DFT results

r2SCAN+rVV10 run on (100) silicon with a 2×1 dimer reconstruction and every dimer atom singly Br-terminated, etch step (*Si)2SiBr2 + H2O(g) → (*Si)SiBr2(OH) + *SiH (H2O breaking the Si-Si back bond; once the site has reacted with 1 Br2), 1.18 nm² cell (remark: not checked against measurements; includes the strain of a crowded layer; one ligand starts as a bridge to another atom; other bonds change too) finished: ΔE_rxn from isolated reactants to product = -1.48 eV
PBEsol on HSE06 geometries run on monoclinic ZrO2 (P21/c), C on O's site next to Hf on Zr's site, charge +3, spin 1/2, on the O site with 3 Zr at a mean 2.09 Å, about C1 symmetry, nucleus: C with 2 O at 1.38 to 1.39 Å, 2 Zr at 2.33 to 2.64 Å and 1 Hf at 2.46 Å, part of the defect and with the most spin finished: ¹³C isotropic hyperfine parameter a_iso = 70.2 MHz, ¹³C anisotropic hyperfine parameter b (A∥ = a + 2b) = 49.1 MHz, atomic spin population (Voronoi partitioning) = 0.464 electrons